Relaxed structures from a DFT study of Co(CO)3(NO) adsorbed on Si-terminated CoSi2(111) precovered with 8.1 Cl per nm²

They can include metastable forms and reference structures, such as a clean host or a free molecule. Learned potentials proposed many of the starting structures, and made any amorphous part.

A slab (C3Cl9Co37NO4Si72), relaxed in rev-vdW-DF2 with the first 54 atoms held:
126
Lattice="11.3475 0 0 -5.6737 9.8272 0 0 0 32.5" pbc="T T F"
Si 0 2.184 6
Si 3.783 2.184 6
Si 7.565 2.184 6
Si -1.891 5.46 6
Si 1.891 5.46 6
Si 5.674 5.46 6
Si -3.782 8.735 6
Si 0 8.735 6
Si 3.783 8.735 6
Co 1.891 1.092 6.772
Co 5.674 1.092 6.772
Co 9.456 1.092 6.772
Co 0 4.368 6.772
Co 3.783 4.368 6.772
Co 7.565 4.368 6.772
Co -1.891 7.643 6.772
Co 1.891 7.643 6.772
Co 5.674 7.643 6.772
Si 0 0 7.544
Si 3.783 0 7.544
Si 7.565 0 7.544
Si -1.891 3.276 7.544
Si 1.891 3.276 7.544
Si 5.674 3.276 7.544
Si -3.783 6.552 7.544
Si 0 6.552 7.544
Si 3.783 6.552 7.544
Si 1.891 1.092 9.088
Si 5.674 1.092 9.088
Si 9.456 1.092 9.088
Si 0 4.368 9.088
Si 3.783 4.368 9.088
Si 7.565 4.368 9.088
Si -1.891 7.643 9.088
Si 1.891 7.643 9.088
Si 5.674 7.643 9.088
Co 0 0 9.861
Co 3.783 0 9.861
Co 7.565 0 9.861
Co -1.891 3.276 9.861
Co 1.891 3.276 9.861
Co 5.674 3.276 9.861
Co -3.783 6.552 9.861
Co 0 6.552 9.861
Co 3.783 6.552 9.861
Si 0 2.184 10.633
Si 3.783 2.184 10.633
Si 7.565 2.184 10.633
Si -1.891 5.46 10.633
Si 1.891 5.46 10.633
Si 5.674 5.46 10.633
Si -3.782 8.735 10.633
Si 0 8.735 10.633
Si 3.783 8.735 10.633
Si -1.869 3.263 12.14
Si 1.914 3.263 12.14
Si 5.696 3.263 12.14
Si -3.76 6.539 12.14
Si 0.023 6.539 12.14
Si 3.805 6.538 12.14
Si -5.651 9.815 12.14
Si -1.868 9.815 12.14
Si 1.914 9.814 12.14
Co 0.025 2.17 13.017
Co 3.808 2.169 13.017
Co 7.59 2.169 13.017
Co -1.866 5.445 13.017
Co 1.917 5.445 13.017
Co 5.699 5.445 13.016
Co -3.757 8.721 13.016
Co 0.025 8.721 13.017
Co 3.808 8.721 13.016
Si 1.899 1.088 13.541
Si 5.681 1.088 13.542
Si 9.464 1.088 13.541
Si 0.008 4.364 13.541
Si 3.79 4.363 13.541
Si 7.573 4.363 13.541
Si -1.883 7.639 13.54
Si 1.899 7.639 13.541
Si 5.682 7.639 13.538
Si -0.717 2.598 15.295
Si 3.066 2.598 15.296
Si 6.848 2.598 15.296
Si -2.608 5.874 15.295
Si 1.175 5.874 15.295
Si 4.957 5.874 15.293
Si -4.5 9.151 15.293
Si -0.717 9.15 15.295
Si 3.064 9.15 15.294
Co 1.155 1.518 15.618
Co 4.938 1.517 15.62
Co 8.719 1.518 15.618
Co -0.737 4.794 15.619
Co 3.046 4.793 15.618
Co 6.829 4.793 15.618
Co -2.628 8.07 15.616
Co 1.154 8.069 15.618
Co 4.936 8.07 15.612
Si 3.03 0.434 16.635
Si 6.814 0.434 16.636
Si 10.595 0.433 16.632
Si 1.14 3.711 16.633
Si 4.923 3.711 16.636
Si 8.705 3.71 16.633
Si -0.753 6.986 16.633
Si 3.032 6.987 16.632
Si 6.812 6.988 16.627
Cl 3.086 0.4 18.697
Cl 6.876 0.396 18.697
Cl 10.658 0.4 18.689
Cl 1.201 3.679 18.697
Cl 4.984 3.68 18.697
Cl 8.769 3.678 18.697
Cl -0.702 6.95 18.696
Cl 3.091 6.951 18.689
Cl 6.865 6.958 18.685
O -0.457 2.068 21.585
O -3.413 5.981 21.561
O 1.507 6.254 21.557
C -0.641 3.162 21.882
N -2.393 5.52 21.87
C 0.549 5.7 21.864
Co -0.961 4.863 22.366
C -0.753 4.785 24.146
O -0.643 4.746 25.289

A slab (C3Cl9Co37NO4Si72), relaxed in rev-vdW-DF2 with the first 54 atoms held:
126
Lattice="11.3475 0 0 -5.6737 9.8272 0 0 0 32.5" pbc="T T F"
Si 0 2.184 6
Si 3.783 2.184 6
Si 7.565 2.184 6
Si -1.891 5.46 6
Si 1.891 5.46 6
Si 5.674 5.46 6
Si -3.782 8.735 6
Si 0 8.735 6
Si 3.783 8.735 6
Co 1.891 1.092 6.772
Co 5.674 1.092 6.772
Co 9.456 1.092 6.772
Co 0 4.368 6.772
Co 3.783 4.368 6.772
Co 7.565 4.368 6.772
Co -1.891 7.643 6.772
Co 1.891 7.643 6.772
Co 5.674 7.643 6.772
Si 0 0 7.544
Si 3.783 0 7.544
Si 7.565 0 7.544
Si -1.891 3.276 7.544
Si 1.891 3.276 7.544
Si 5.674 3.276 7.544
Si -3.783 6.552 7.544
Si 0 6.552 7.544
Si 3.783 6.552 7.544
Si 1.891 1.092 9.088
Si 5.674 1.092 9.088
Si 9.456 1.092 9.088
Si 0 4.368 9.088
Si 3.783 4.368 9.088
Si 7.565 4.368 9.088
Si -1.891 7.643 9.088
Si 1.891 7.643 9.088
Si 5.674 7.643 9.088
Co 0 0 9.861
Co 3.783 0 9.861
Co 7.565 0 9.861
Co -1.891 3.276 9.861
Co 1.891 3.276 9.861
Co 5.674 3.276 9.861
Co -3.783 6.552 9.861
Co 0 6.552 9.861
Co 3.783 6.552 9.861
Si 0 2.184 10.633
Si 3.783 2.184 10.633
Si 7.565 2.184 10.633
Si -1.891 5.46 10.633
Si 1.891 5.46 10.633
Si 5.674 5.46 10.633
Si -3.782 8.735 10.633
Si 0 8.735 10.633
Si 3.783 8.735 10.633
Si -1.868 3.263 12.14
Si 1.914 3.263 12.14
Si 5.697 3.263 12.14
Si -3.759 6.539 12.14
Si 0.023 6.539 12.14
Si 3.805 6.539 12.14
Si -5.651 9.815 12.14
Si -1.868 9.814 12.14
Si 1.914 9.815 12.14
Co 0.026 2.169 13.017
Co 3.808 2.169 13.017
Co 7.591 2.169 13.017
Co -1.865 5.445 13.017
Co 1.917 5.445 13.017
Co 5.699 5.445 13.016
Co -3.756 8.721 13.016
Co 0.026 8.721 13.017
Co 3.808 8.721 13.016
Si 1.9 1.088 13.541
Si 5.682 1.088 13.542
Si 9.465 1.088 13.541
Si 0.008 4.363 13.541
Si 3.791 4.363 13.541
Si 7.573 4.363 13.54
Si -1.883 7.639 13.541
Si 1.9 7.639 13.54
Si 5.682 7.639 13.539
Si -0.715 2.598 15.295
Si 3.067 2.598 15.296
Si 6.848 2.598 15.295
Si -2.608 5.873 15.295
Si 1.175 5.874 15.295
Si 4.957 5.874 15.293
Si -4.497 9.149 15.294
Si -0.716 9.15 15.296
Si 3.066 9.151 15.294
Co 1.157 1.517 15.618
Co 4.939 1.517 15.62
Co 8.721 1.519 15.618
Co -0.736 4.793 15.618
Co 3.046 4.793 15.618
Co 6.828 4.793 15.616
Co -2.626 8.068 15.618
Co 1.156 8.07 15.617
Co 4.938 8.07 15.614
Si 3.032 0.433 16.636
Si 6.816 0.434 16.636
Si 10.597 0.433 16.634
Si 1.141 3.71 16.633
Si 4.923 3.711 16.636
Si 8.705 3.711 16.632
Si -0.749 6.985 16.631
Si 3.033 6.987 16.631
Si 6.813 6.985 16.63
Cl 3.09 0.393 18.698
Cl 6.88 0.399 18.697
Cl 10.657 0.404 18.691
Cl 1.201 3.674 18.697
Cl 4.979 3.679 18.697
Cl 8.761 3.687 18.696
Cl -0.679 6.946 18.694
Cl 3.096 6.952 18.688
Cl 6.869 6.953 18.689
O -2.864 6.766 21.544
O -0.923 2.237 21.556
O 1.947 5.85 21.604
C -0.858 3.341 21.871
C 0.882 5.532 21.899
N -2.006 6.054 21.868
Co -0.785 5.064 22.376
C -0.629 4.919 24.157
O -0.548 4.845 25.301

A slab (C3Cl9Co37NO4Si72), relaxed in rev-vdW-DF2 with the first 54 atoms held:
126
Lattice="11.3475 0 0 -5.6737 9.8272 0 0 0 32.5" pbc="T T F"
Si 0 2.184 6
Si 3.783 2.184 6
Si 7.565 2.184 6
Si -1.891 5.46 6
Si 1.891 5.46 6
Si 5.674 5.46 6
Si -3.782 8.735 6
Si 0 8.735 6
Si 3.783 8.735 6
Co 1.891 1.092 6.772
Co 5.674 1.092 6.772
Co 9.456 1.092 6.772
Co 0 4.368 6.772
Co 3.783 4.368 6.772
Co 7.565 4.368 6.772
Co -1.891 7.643 6.772
Co 1.891 7.643 6.772
Co 5.674 7.643 6.772
Si 0 0 7.544
Si 3.783 0 7.544
Si 7.565 0 7.544
Si -1.891 3.276 7.544
Si 1.891 3.276 7.544
Si 5.674 3.276 7.544
Si -3.783 6.552 7.544
Si 0 6.552 7.544
Si 3.783 6.552 7.544
Si 1.891 1.092 9.088
Si 5.674 1.092 9.088
Si 9.456 1.092 9.088
Si 0 4.368 9.088
Si 3.783 4.368 9.088
Si 7.565 4.368 9.088
Si -1.891 7.643 9.088
Si 1.891 7.643 9.088
Si 5.674 7.643 9.088
Co 0 0 9.861
Co 3.783 0 9.861
Co 7.565 0 9.861
Co -1.891 3.276 9.861
Co 1.891 3.276 9.861
Co 5.674 3.276 9.861
Co -3.783 6.552 9.861
Co 0 6.552 9.861
Co 3.783 6.552 9.861
Si 0 2.184 10.633
Si 3.783 2.184 10.633
Si 7.565 2.184 10.633
Si -1.891 5.46 10.633
Si 1.891 5.46 10.633
Si 5.674 5.46 10.633
Si -3.782 8.735 10.633
Si 0 8.735 10.633
Si 3.783 8.735 10.633
Si -1.869 3.262 12.14
Si 1.914 3.262 12.14
Si 5.696 3.262 12.141
Si -3.76 6.538 12.14
Si 0.022 6.538 12.14
Si 3.805 6.538 12.14
Si -5.651 9.814 12.14
Si -1.869 9.814 12.14
Si 1.914 9.814 12.14
Co 0.025 2.168 13.017
Co 3.808 2.168 13.017
Co 7.59 2.169 13.018
Co -1.866 5.444 13.017
Co 1.917 5.444 13.015
Co 5.699 5.444 13.016
Co -3.757 8.72 13.017
Co 0.025 8.72 13.017
Co 3.808 8.72 13.017
Si 1.899 1.087 13.541
Si 5.681 1.087 13.543
Si 9.464 1.087 13.542
Si 0.008 4.362 13.539
Si 3.791 4.362 13.539
Si 7.573 4.362 13.542
Si -1.884 7.638 13.541
Si 1.899 7.638 13.539
Si 5.682 7.638 13.54
Si -0.717 2.597 15.295
Si 3.066 2.596 15.295
Si 6.848 2.596 15.297
Si -2.609 5.873 15.295
Si 1.174 5.873 15.292
Si 4.957 5.872 15.294
Si -4.5 9.148 15.295
Si -0.718 9.149 15.295
Si 3.066 9.149 15.295
Co 1.155 1.516 15.619
Co 4.937 1.516 15.621
Co 8.72 1.516 15.62
Co -0.737 4.792 15.615
Co 3.046 4.792 15.615
Co 6.828 4.791 15.62
Co -2.628 8.068 15.618
Co 1.154 8.069 15.614
Co 4.937 8.068 15.617
Si 3.03 0.432 16.636
Si 6.813 0.432 16.636
Si 10.596 0.432 16.634
Si 1.14 3.711 16.63
Si 4.921 3.71 16.635
Si 8.706 3.709 16.636
Si -0.75 6.984 16.632
Si 3.029 6.984 16.63
Si 6.813 6.984 16.632
Cl 3.085 0.393 18.7
Cl 6.874 0.393 18.697
Cl 10.656 0.39 18.698
Cl 1.201 3.679 18.688
Cl 4.978 3.678 18.697
Cl 8.77 3.677 18.697
Cl -0.692 6.948 18.69
Cl 3.088 6.948 18.686
Cl 6.87 6.95 18.695
O 1.067 1.998 21.505
O -2.278 7.505 21.59
O 4.443 7.484 21.603
N 1.071 0.887 21.842
C -3.191 8.137 21.888
C 5.353 8.124 21.892
Co -4.597 9.148 22.368
C -4.601 8.95 24.151
O -4.607 8.847 25.295

A slab (C3Cl9Co37NO4Si72), relaxed in rev-vdW-DF2 with the first 54 atoms held:
126
Lattice="11.3475 0 0 -5.6737 9.8272 0 0 0 32.5" pbc="T T F"
Si 0 2.184 6
Si 3.783 2.184 6
Si 7.565 2.184 6
Si -1.891 5.46 6
Si 1.891 5.46 6
Si 5.674 5.46 6
Si -3.782 8.735 6
Si 0 8.735 6
Si 3.783 8.735 6
Co 1.891 1.092 6.772
Co 5.674 1.092 6.772
Co 9.456 1.092 6.772
Co 0 4.368 6.772
Co 3.783 4.368 6.772
Co 7.565 4.368 6.772
Co -1.891 7.643 6.772
Co 1.891 7.643 6.772
Co 5.674 7.643 6.772
Si 0 0 7.544
Si 3.783 0 7.544
Si 7.565 0 7.544
Si -1.891 3.276 7.544
Si 1.891 3.276 7.544
Si 5.674 3.276 7.544
Si -3.783 6.552 7.544
Si 0 6.552 7.544
Si 3.783 6.552 7.544
Si 1.891 1.092 9.088
Si 5.674 1.092 9.088
Si 9.456 1.092 9.088
Si 0 4.368 9.088
Si 3.783 4.368 9.088
Si 7.565 4.368 9.088
Si -1.891 7.643 9.088
Si 1.891 7.643 9.088
Si 5.674 7.643 9.088
Co 0 0 9.861
Co 3.783 0 9.861
Co 7.565 0 9.861
Co -1.891 3.276 9.861
Co 1.891 3.276 9.861
Co 5.674 3.276 9.861
Co -3.783 6.552 9.861
Co 0 6.552 9.861
Co 3.783 6.552 9.861
Si 0 2.184 10.633
Si 3.783 2.184 10.633
Si 7.565 2.184 10.633
Si -1.891 5.46 10.633
Si 1.891 5.46 10.633
Si 5.674 5.46 10.633
Si -3.782 8.735 10.633
Si 0 8.735 10.633
Si 3.783 8.735 10.633
Si -1.868 3.262 12.14
Si 1.915 3.262 12.14
Si 5.697 3.262 12.141
Si -3.759 6.538 12.14
Si 0.023 6.538 12.14
Si 3.806 6.538 12.14
Si -5.65 9.814 12.14
Si -1.868 9.814 12.14
Si 1.915 9.814 12.14
Co 0.026 2.168 13.017
Co 3.809 2.169 13.017
Co 7.591 2.169 13.018
Co -1.865 5.444 13.017
Co 1.917 5.444 13.015
Co 5.7 5.445 13.017
Co -3.756 8.72 13.017
Co 0.026 8.721 13.016
Co 3.809 8.721 13.017
Si 1.9 1.087 13.54
Si 5.683 1.087 13.542
Si 9.465 1.087 13.542
Si 0.009 4.362 13.539
Si 3.792 4.363 13.54
Si 7.574 4.363 13.542
Si -1.882 7.638 13.541
Si 1.9 7.639 13.539
Si 5.683 7.638 13.541
Si -0.715 2.596 15.295
Si 3.068 2.597 15.294
Si 6.851 2.597 15.297
Si -2.607 5.873 15.295
Si 1.176 5.873 15.292
Si 4.959 5.873 15.295
Si -4.497 9.148 15.295
Si -0.715 9.149 15.295
Si 3.068 9.148 15.295
Co 1.157 1.516 15.618
Co 4.94 1.517 15.62
Co 8.722 1.516 15.62
Co -0.735 4.791 15.615
Co 3.048 4.792 15.615
Co 6.83 4.792 15.621
Co -2.626 8.068 15.618
Co 1.157 8.068 15.615
Co 4.94 8.068 15.619
Si 3.033 0.433 16.632
Si 6.815 0.432 16.635
Si 10.599 0.433 16.635
Si 1.142 3.71 16.631
Si 4.923 3.709 16.635
Si 8.708 3.709 16.636
Si -0.748 6.983 16.631
Si 3.031 6.983 16.63
Si 6.816 6.985 16.635
Cl 3.094 0.397 18.695
Cl 6.875 0.392 18.697
Cl 10.665 0.399 18.699
Cl 1.203 3.675 18.688
Cl 4.979 3.676 18.697
Cl 8.771 3.676 18.697
Cl -0.686 6.949 18.688
Cl 3.089 6.947 18.688
Cl 6.88 6.955 18.699
O 4.544 7.796 21.501
O 1.473 2.138 21.594
O -1.899 7.955 21.598
N 5.505 8.353 21.837
C 1.373 1.031 21.886
C -2.905 8.428 21.889
Co -4.487 9.136 22.364
C -4.322 9.234 24.147
O -4.238 9.285 25.292
